Computed values

A Ge substitutional paired with the F interstitial (Ge_Si–F_i) in diamond cubic Si (charge state -1, C_3v symmetry) was studied in PBEsol at r2SCAN's lattice (remark: may depend on the cell's size and k-points), where its bond length F-Si (at the defect) equals 1.922 Å. Within r2SCAN+rVV10, an F atom (bonded to Si of the surface) of reacted F2 (split into FHO (with OH from the slab, with no bond to the surface) and F (on Si)) on SiO2(0001) (α-quartz, 9.7 geminal silanols/nm²) (adsorbed at a surface density of 0.70 × 10¹⁴ per cm²) (remark: other products may be lower) is found to have a bond length F-Si (to the surface) of 1.58 Å and a height above the adsorbate-free surface's top heavy atom of -0.4 Å.